Calculated properties

cubic double perovskite Sr2GaSbO6; r2SCAN; zz component of the Sr electric-field-gradient tensor in its principal axis system: 0.00 ×10²¹ V/m²; zz component of the Ga electric-field-gradient tensor in its principal axis system: 0.00 ×10²¹ V/m²; zz component of the Sb electric-field-gradient tensor in its principal axis system: 0.00 ×10²¹ V/m²; zz component of the O electric-field-gradient tensor in its principal axis system: 10.5 ×10²¹ V/m²; ηQ(O): 0.00; magnitude of the O quadrupole coupling constant: 6.52 MHz
LaRh2SbP [P4/nmm]; r2SCAN; number of 5d electrons per lanthanum atom in filled states: 2.2; centroid of the occupied La 5d PDOS (EF = 0): -2.79 eV; number of 4f electrons per lanthanum atom in filled states: 0.2; centroid of the occupied La 4f PDOS (EF = 0): -2.02 eV; number of 4d electrons per rhodium atom in filled states: 8.4; centroid of the occupied Rh 4d PDOS (EF = 0): -2.90 eV